* KAgTe in P-62m: BEEF-vdW density of states N(E) averaged over approximately EF ± 0.4 eV 0.208 states/eV per atom
* MgLaScIn in F-43m: DFT-HSE06 bulk modulus B 53 GPa
* MnNiCu2 in I4/mmm: DFT-PBEsol polycrystalline longitudinal sound velocity 5.478 km/s, transverse elastic wave velocity in the polycrystal 2.796 km/s, ΘD (elastic) 414.0 K
* NbMo7 in P4/mmm: DFT-HSE06 calculated E_gap 0.00 eV
* ScCuIn in F-43m: HSE12s bulk modulus B 76 GPa
* ScPt2Ag in P4/mmm: r2SCAN+rVV10 cell volume per atom 16.1 Å³/atom
* Zn2SeTe in P3m1, at 0.5 GPa: Stillinger-Weber (force field) (remark: without LO-TO splitting) top zone-centre optical mode 323 cm-1
* ZrMoCo4 in F-43m: MS-PBEl calculated E_gap 0.00 eV